| Compound | Symmetry | Case | Theory | Remark | Result |
|---|---|---|---|---|---|
| CdHgSeTe | P-4m2 | I substituting for Te (next to 4 Hg), 1 in 8 | r2SCAN+D3(BJ)-ATM | - | substitution energy 0.03 eV |
| (100)-oriented NpPd2Ge2 surface | #139 | 8.2 Å slab | HISS | - | net magnetization 0.92 μB/atom |
| SrNiGa3 | #107 | - | PET-OMat-S (machine-learned potential) | - | ΔEf -0.43 eV atom⁻¹ |
| FeB4 | Pnnm | Cu substituting for Fe, 1 in 8 | MS-B86bl | doubtful: it includes the strain energy of another functional's geometry | substitution energy 2.97 eV |
| ScTaCr4 | #216 | point defect Zr_Sc, 1 of 4 replaced | r2SCAN | - | lattice parameter a 6.969 angstrom; average distance from the impurity site to the 16 nearest atoms 2.930 angstrom; relative change in volume per atom 0.413 % |
| NiAsS | P213 | neutral Ni vacancy, 24-atom cell | HSE06 | - | D(E) averaged from about 0.4 eV below to about 0.4 eV above EF 0.304 states/eV per atom |
| LaMnSbO6 | P312 | - | PBEsol | - | bulk modulus 148 GPa |
| (100)-oriented Zr2Co2Al surface | #71 | 8.0 Å slab | LDA | - | electron work function 4.46 eV |
| Zr5Te4 | I4/m | Fe substituting for Zr (12-fold site), 1 in 15 | HSE06 | - | substitution energy 1.12 eV |
| (101)-oriented HfZr2Zn3 surface | #123 | 12.4 Å slab | vdW-DF-C09 | - | D(E) averaged from about 0.2 eV below to about 0.2 eV above EF 0.847 states/eV per atom |
| ZrPt2Si2 | #129 | neutral point defect Zr_i, pure-element reservoirs, 40-atom supercell | r2SCAN | doubtful | formation energy E_f 3.74 eV |
| Tl3BS3 | #11 | point defect Br_S (site 2 of 2), 1 of 12 replaced | rVV10 | - | lattice parameter a 5.388 angstrom; lattice constant b 9.918 angstrom; c-axis lattice parameter 6.836 angstrom; average distance from the dopant atom to the nearest neighboring atom 2.118 angstrom; relative change in volume per atom 0.419 % |